When the etch step (*Si)(*SiH)2SiF + HF(g) + HF(g) → (*SiH)2SiF2 + *SiH + HF(g) (HF breaking the Si-Si back bond, with a second HF as the proton's relay) on (110)-oriented silicon in which every top surface atom carries one H atom (simulation cell of 1.25 nm²) is calculated with RPBE//r²SCAN+rVV10 (remark: r2SCAN+rVV10 missed its lab check on barriers; the relay never takes the proton), the reverse barrier from the adsorbed products is 2.41 eV.